Simulation summary

compound; space group; case; theory; remark; result
monoclinic HfO₂; P2₁/c; Sr substituting for Hf, charge -1, spin 1/2, about C1 symmetry, nucleus: O with 1 O at 2.09 Å and 4 Hf at 2.18 to 2.43 Å, 2.09 Å from the atom with the most spin; hybrid DFT (HSE06); this charge is never the stable one; "isotropic hyperfine interaction with the oxygen-17 nucleus -81.1 MHz; uniaxial hyperfine constant b of the oxygen-17 nucleus (A∥ = a + 2b) -66.5 MHz; electric quadrupole interaction constant eQV_zz/h of O-17 -6.27 MHz; EFG asymmetry parameter η 0.06; local spin population from Voronoi analysis 0.406 electrons; PAW-sphere s spin population of the atom 0.012 electrons"
beta-Ga2O3; C2/m; Si on Ga's site next to Zn on Ga's site, charge +1, spin 1/2, on the Ga site with 4 O at a mean 1.84 Å and the Ga site with 4 O at a mean 1.84 Å, about C1 symmetry, nucleus: O with 3 Ga at 1.87 to 2.01 Å, 2.4 Å from the atom with the most spin; PBEsol on HSE06 geometries; -; "isotropic hyperfine interaction with the oxygen-17 nucleus -33.9 MHz; uniaxial hyperfine constant b of the oxygen-17 nucleus (A∥ = a + 2b) -39.7 MHz; electric quadrupole interaction constant eQV_zz/h of O-17 1.22 MHz; local spin population from Voronoi analysis 0.250 electrons"